{"formula": "orthorhombic FePd8Al2", "sg": "Immm", "xc": "r²SCAN", "energy of formation [eV/atom]": -0.49}
{"formula": "orthorhombic SrCa2PdO5", "sg": "Immm", "xc": "r²SCAN", "energy above hull [meV/atom]": 58, "cohesive energy [eV/atom]": 5.00, "density [g/cm³]": 4.87}
{"formula": "monoclinic Sr3Pa2PuAs6", "sg": "C2/m", "xc": "r²SCAN+rVV10", "magnetisation [T]": 0.21, "spin polarisation at Fermi level [%]": 89}
{"formula": "BaNiUSe3", "sg": "Cmcm", "xc": "HSE06", "remark": "HSE06 closes the semilocal gap, though in our runs on magnetic salts it nearly always widened so narrow a gap, so its electrons may have settled in another state", "calculated band gap [eV]": 0.00}
{"formula": "NaClO4", "sg": "Pnma", "xc": "r²SCAN shifted to the HSE06 gap", "refractive index at long wavelengths": 1.57, "electronic permittivity": 2.46, "refractive index at 589 nm": 1.58, "birefringence at long wavelengths": 0.008, "birefringence at 589 nm": 0.009, "Abbe number": 77, "observed": "NaClO4 (Cmcm): size of the birefringence 0.012; NaClO4 (orthorhombic, Cmcm): refractive index 1.4617 (at 589 nm)"}
{"formula": "monoclinic Ta3Nb8", "sg": "C2/m", "xc": "r²SCAN", "elastic constant (C44) [GPa]": 46.5, "elastic constant (C55) [GPa]": 48.9, "elastic constant (C66) [GPa]": 43.9, "elastic constant (C15) [GPa]": 9.2, "elastic constant (C25) [GPa]": -17.5, "elastic constant (C35) [GPa]": 7.1}
{"formula": "orthorhombic BaNiO2", "sg": "Cmcm", "xc": "r²SCAN+U", "bulk modulus [GPa]": 85}
{"formula": "cubic MgRh2Se4", "sg": "Fd-3m", "xc": "r²SCAN shifted to the HSE06 gap", "refractive index at long wavelengths": 3.28, "electronic permittivity": 10.7, "refractive index at 589 nm": 4.37, "onset of direct absorption at 1 per μm [eV]": 1.81, "calculated onset above band gap [eV]": 0.24, "onset of direct absorption at 10 per μm [eV]": 2.11}
{"formula": "rhombohedral C21H12", "sg": "R3c", "xc": "r²SCAN+rVV10", "mean Bader basin volume (C) [Å³]": 10.0, "mean Bader basin volume (H) [Å³]": 6.9}
{"formula": "rhombohedral LiPtF6", "sg": "R-3", "xc": "r²SCAN", "electrons per atom (filled shells, Pt 5d)": 7.0, "band centre from the Fermi level (filled shells, Pt 5d) [eV]": -4.39, "electrons per atom (filled shells, F 2p)": 5.5, "band centre from the Fermi level (filled shells, F 2p) [eV]": -3.25}
{"formula": "orthorhombic Eu2Rh3Ga9", "sg": "Cmcm", "xc": "r²SCAN", "energy of formation [eV/atom]": -0.68}
{"formula": "orthorhombic HfZr2O", "sg": "Pnna", "xc": "r²SCAN", "permittivity at 633 nm (ε1)": 3.7, "permittivity at 633 nm (ε2)": 20}
{"formula": "monoclinic C18H18O6Zn", "sg": "C2", "xc": "r²SCAN+rVV10", "electron density of states mass [m_e]": 7.1, "effective density of conduction states at 300 K [per cm³]": 4.7e+20, "distance to the next conduction band [eV]": 0.06, "hole mass [m_e]": 3.5, "hole density of states mass [m_e]": 6.7, "effective density of valence states at 300 K [per cm³]": 4.3e+20}
{"formula": "triclinic Ni2Zn13", "sg": "P-1", "xc": "r²SCAN", "resistivity times mean free path along worst axis [×10⁻¹⁶ Ω m²]": 14.4}
{"formula": "tetragonal SrRhPd2B", "sg": "P4/mmm", "xc": "r²SCAN", "interband ε2 (0.5 eV)": 10, "interband ε2 (0.75 eV)": 16, "interband ε2 (1 eV)": 22, "interband ε2 (1.25 eV)": 30, "interband ε2 (1.5 eV)": 31, "interband ε2 (2 eV)": 25}
{"formula": "tetragonal SrPd4Ag2", "sg": "I4/mmm", "xc": "r²SCAN", "nearest neighbours (Ag–Ag) [Å]": 2.68, "nearest neighbours (Pd–Pd) [Å]": 2.72, "nearest neighbours (Sr–Pd) [Å]": 2.96}
{"formula": "Ag2HgSn2Br6", "sg": "P-1", "xc": "r²SCAN+rVV10", "mean Bader charge (Ag) [e]": 0.49, "mean Bader charge (Hg) [e]": 0.02, "mean Bader charge (Sn) [e]": 1.16, "mean Bader charge (Br) [e]": -0.55}
{"formula": "rhombohedral CdIn2TiO6", "sg": "R3", "xc": "HSE06", "calculated band gap [eV]": 3.58}
{"formula": "TlUCl5", "sg": "C2/c", "xc": "r²SCAN+U", "energy of formation [eV/atom]": -1.83}
{"formula": "La2Rh3As", "sg": "R-3m", "xc": "r²SCAN", "mean Bader basin volume (La) [Å³]": 19.7, "mean Bader basin volume (Rh) [Å³]": 18.7, "mean Bader basin volume (As) [Å³]": 17.9}
{"formula": "orthorhombic La2Au3Ge", "sg": "Fmmm", "xc": "r²SCAN", "energy of formation [eV/atom]": -0.91}
{"formula": "cubic Mn3Fe2Ge3O12", "sg": "Ia-3d", "xc": "r²SCAN+U", "effective density of valence states at 300 K [per cm³]": 2.2e+21, "distance to the next valence band of its spin [eV]": 0.00, "distance to the valence top of the other spin [eV]": 0.26}
{"formula": "LaHgO2Cl", "sg": "P21/m", "xc": "r²SCAN", "hole mass (at 8° from [10−1]) [m_e]": 2.7, "hole mass (at 15° from [101]) [m_e]": 3.4, "hole mass (along b) [m_e]": 3.6}
{"formula": "monoclinic MgInF3", "sg": "C2/m", "xc": "r²SCAN+rVV10", "field gradient Vzz (Mg) [×10²¹ V/m²]": -0.64, "field gradient's asymmetry (Mg)": 0.54, "quadrupole coupling size (Mg) [MHz]": 3.06, "highest NQR line (Mg) [MHz]": 0.874, "field gradient Vzz (In) [×10²¹ V/m²]": -13.9, "field gradient's asymmetry (In)": 0.06}